{"compound": "otherwise H-covered Si(110)", "system": "reaction SiH3CH3(g) → SiH2CH3* + H* (dissociative adsorption) at two top atoms that surface each other across a trough (bare Si and bare Si), 1.25 nm² cell", "method": "r2SCAN+rVV10", "Si-Si distance at the transition state (a bond that the reaction forms) [Å]": 3.38, "H-Si distance at the transition state (a bond that the reaction forms) [Å]": 1.72, "Si-H distance at the transition state (a bond that the reaction breaks) [Å]": 1.62, "lower bound on the transition state's imaginary frequency [cm-1]": 64}
{"compound": "Cl-covered Si(001)-2×1, with one Ge atom just under the site", "system": "reaction SiCl2(g) + Cl* → SiCl3* (insertion in a surface bond) at a surface Si atom, 2.36 nm² simulation cell", "method": "r2SCAN+rVV10", "Si-Si distance at the transition state (a bond that the reaction forms) [Å]": 2.74, "Si-Cl distance at the transition state (a bond that the reaction forms) [Å]": 2.49, "Si-Cl distance at the transition state (a bond that the reaction breaks) [Å]": 2.22, "lower bound on the transition state's imaginary frequency [cm-1]": 87}
{"compound": "clean Si(001)-2×1", "system": "reaction SiH4(g) → SiH3* + H* (dissociative adsorption; SiH3 goes to the Si atom and H to the Ga atom) at the two atoms of one dimer (bare Si and bare Ga), 2.36 nm² cell", "method": "r2SCAN+rVV10", "Si-Si distance at the transition state (a bond that the reaction forms) [Å]": 2.70, "H-Ga distance at the transition state (a bond that the reaction forms) [Å]": 1.65, "Si-H distance at the transition state (a bond that the reaction breaks) [Å]": 1.77, "lower bound on the transition state's imaginary frequency [cm-1]": 259}